DFT results

ordered PtPd3As0.5P0.5 (Cm) was studied in N12, where its V/N equals 15.3 A^3/atom. A neutral H interstitial defect in ScCu3Ga2 (P6_3/mmc) (36-atom host supercell) was studied in DFT (PBEsol), where its density of states within about 0.4 eV of the Fermi energy equals 0.358 states/eV per atom. Within hybrid DFT (HSE06), an AlB2-type BaGa2(11-20) slab (thickness t = 13.1 Å) (remark: doubtful: it includes the strain energy of another functional's geometry) is found to have an E_surf of 0.88 J/m². Within HSE06+D3(BJ), Br substituting for Te (site 2 of 2) in Pt3Se4Te2 (R3) (1 in every 8 substituted) (remark: doubtful: it includes the strain energy of another functional's geometry) is found to have a substitution energy of 0.93 eV. N substituting for O (2-fold site) in NiV2O6 (nickel(II) metavanadate) (Amm2) (16.7% N substitution) was studied in LDA+U, where its calculated largest eigenvalue gap in the neighborhood of the Fermi level equals 1.045 eV and its calculated occupied-unoccupied gap equals 0.000 eV. SnPb3F12 (P4/mmm) was studied in DFT (PBEsol), where its average electron effective mass equals 0.41 mₑ. a CsBr2(1 0 0) slab (I4/mmm) (thickness t = 12.2 Å) was studied in hybrid DFT (HSE06), where its electron affinity (EA) equals 3.30 eV. Sr2Pd2Zn3 (C2/m) was studied in DFT (r2SCAN), where its density of states within about 0.4 eV of the Fermi energy equals 0.412 states/eV per atom.